Within DFT (PBEsol), Mg_6 on hydroxylated monoclinic HfO2(-111), terminal OH density 2.3 nm⁻², bridging OH density 2.3 nm⁻² (best structure from the search, no reaction with the substrate) (remark: the same calculation in r2SCAN+rVV10 missed its lab check) is found to have an Eb = [n E_adatom/slab − E_cluster/slab − (n − 1) E_slab]/n of 0.39 eV, a reaction energy for cluster(N) → cluster(N−1) + isolated adatom, all adsorbed of 0.54 eV, an energy per metal atom referenced to the bulk phase of the metal of 0.67 eV, a mean adsorption energy per atom relative to free atoms (positive = exothermic) of 1.04 eV, a splitting energy into 4-atom + 2-atom adsorbed clusters of 0.30 eV and a splitting energy into 3-atom + 3-atom adsorbed clusters of 0.54 eV.